Computed values

MgCd2SSe2 (space group Cmc21)
functional: LDA
remark: doubtful: it includes the strain energy of another functional's geometry
E$_{form}$: -0.83 eV atom⁻¹

La$_{9}$Co$_{2}$NiBi$_{3}$ (space group P$\bar{3}$m1, no. 164), under uniaxial strain of -2.4% in the [1$\bar{1}$00] direction
functional: PBEsol
theoretical band-gap energy: 0.00 eV

MgReS$_{4}$ (space group Cmmm, no. 65)
functional: PBEsol
DOS within ~0.2 eV of E$_{F}$: 0.568 states/eV per atom
spin polarization around the Fermi energy: 2.74 %
highest spin moment of any atom: 0.631 μB

SrCa$_{3}$Ni$_{4}$ (space group P3m1, no. 156)
functional: r2SCAN
isotropic aggregate V$_{S}$: 2.004 km s⁻¹
θ$_{D}$^el: 226.0 K

Nb$_{6}$MnTl (space group Pm$\bar{3}$, no. 200)
functional: HSE06
remark: without LO-TO splitting
maximum zone-center phonon frequency (no LO-TO splitting): 280 cm-1

MgSbTe$_{2}$Cl (space group C2/m, no. 12)
functional: PBEsol
remark: doubtful
static ε$_{r}$: 24.8

Mg2C3 (space group Pnnm), at 3 GPa
functional: r2SCAN+rVV10
remark: doubtful
orientationally averaged effective hole mass (harmonic average): 1.234 m_0

K$_{2}$NiH$_{4}$ (space group I4/mmm, no. 139)
functional: PBEsol+DMFT
maximum PM-phase persistent d-shell moment: 0.011 μB
maximum short-time (τ = 0) d-shell moment: 0.864 μB

ZrNb3Pt8 (space group Immm)
functional: SevenNet-l3i5 (machine-learned potential)
Voigt–Reuss–Hill shear modulus: 46.12 GPa
E$_{VRH}$: 129.2 GPa
Voigt-Reuss-Hill Poisson ratio ν$_{VRH}$: 0.401
polycrystalline P-wave velocity: 4.202 km s⁻¹
isotropic aggregate V$_{S}$: 1.709 km s⁻¹
θ$_{D}$^el: 224.4 K

Fe$_{5}$CoPd$_{6}$ (space group Immm, no. 71)
functional: GAM
DOS within ~0.4 eV of E$_{F}$: 0.852 states/eV per atom
spin polarization around the Fermi energy: -69.58 %
highest spin moment of any atom: 3.204 μB

AlB$_{4}$N$_{5}$ (space group I$\bar{4}$m2, no. 119), (100) biaxial strain, ε$_{∥}$ = -1.5%, ε$_{⊥}$ = 0
functional: GFN1-xTB (tight binding)
strain energy per atom: 7.816 meV/atom
mean biaxial stress (tension positive): -12.53 GPa

MoAl5 (space group R-3c)
functional: OFR2
theoretical band-gap energy: 0.00 eV

Co$_{2}$Ga$_{2}$S$_{5}$ (space group P6$_{3}$/mmc, no. 194)
functional: r2SCAN+rVV10
average volume per atom: 17.5 Å³ per atom

In$_{3}$GaAs$_{2}$Sb$_{2}$ (space group P3m1, no. 156)
functional: PBEsol
average volume per atom: 30.0 Å³ per atom

TeAsBr (space group P3m1)
functional: r2SCAN+D3(BJ)
average volume per atom: 28.7 Å³ per atom

HfCo$_{3}$B$_{2}$ (space group P6/mmm, no. 191), fixed VCo$_{3}$B$_{2}$ cell
functional: r2SCAN+rVV10
net magnetic moment μ: 0.03 μB/atom

K$_{2}$CdSiTe$_{4}$ (space group I$\bar{4}$2m, no. 121)
functional: HSE06
a-axis length: 8.669 angstrom
cell length c: 7.242 angstrom
crystal density: 4.448 g/cm³
nearest-neighbor distance averaged over all atoms: 2.844 angstrom
minimum first-shell distance around Cd: 2.872 angstrom
largest Cd–ligand distance in the first coordination shell: 2.872 angstrom

Mn$_{2}$Ni$_{3}$AlS$_{8}$ (space group R$\bar{3}$m, no. 166)
functional: rMS-RPBEl
DOS within ~0.4 eV of E$_{F}$: 0.436 states/eV per atom
spin polarization around the Fermi energy: -53.53 %
highest spin moment of any atom: 4.011 μB

Si$_{2}$H$_{4}$O$_{2}$SSe (space group Pc, no. 7), fixed Ge$_{2}$H$_{4}$O$_{2}$SSe cell
functional: HSE06
theoretical lowest direct bandgap: 4.474 eV

YPd2Zn (space group R-3m)
functional: PET-OMAD-S (machine-learned potential)
bulk elastic modulus: 95 GPa

MnCu14Ge (space group P4/mmm)
functional: HSE06
theoretical band-gap energy: 0.00 eV

Mg$_{7}$S$_{5}$Se$_{2}$ (space group R$\bar{3}$m, no. 166), (0001)-plane biaxial strain: -1.6%
functional: PBEsol
orientationally averaged effective hole mass (harmonic average): 0.491 m_0
strain energy per atom: 4.851 meV/atom
mean biaxial stress (tension positive): -2.717 GPa

RuPdNi$_{2}$B$_{2}$ (space group Fmm2, no. 42), (010)-plane biaxial strain: -1.6%
functional: optB88-vdW
remark: doubtful: the average over energy may be far from the value at the Fermi level itself, and can even change the other way
DOS within ~0.2 eV of E$_{F}$: 0.465 states/eV per atom

Cd5Zn2S6Se (space group R3m), -3% uniaxial strain along [0001], other dimensions held
functional: PBEsol
theoretical band-gap energy: 1.15 eV